Calculated properties

crystal & symmetry & system & theory & remark & result \\
\hline
Rh$_{5}$Ru & Cmmm, no. 65 & - & DFT-LDA & doubtful: it includes the strain energy of another functional's geometry & formation energy 0.0 eV atom⁻¹ \\
ZnScS2 & R-3m & - & HISS & - & θ$_{D}$ from the mean sound velocity 406.2 K \\
Ga$_{2}$Cu$_{2}$Y & I4/mmm, no. 139 & - & MACE-MPA-0 (machine-learned potential) & - & lowest zone-center optical phonon frequency (negative if imaginary) 98.61 cm-1 \\
Ag2HgBr2I2 & P1 & +0.75% biaxial strain in the (010) plane & r2SCAN meta-GGA & without LO-TO splitting & ω$_{max}$(Γ) 142 cm-1 \\